HISS predicts that a 2D form of Hf₃SnSe₈ [P2/m] (layer count 2) has an electron affinity of 5.75 eV. GGA-PBEsol predicts that the Rb₂AsOF₅(100) surface [I4mm] (11.8 Å thick film) has an electron affinity of 2.97 eV. DFT-LDA predicts that the KNa₂P(100) surface [Pmmn] (9.8 Å thick film) has an electron affinity of 3.08 eV. r2SCAN+rVV10 gives the neutral Cl vacancy in a sheet of palladium chloride (PdCl₂) (36 atoms per supercell) an electron affinity of 5.62 eV.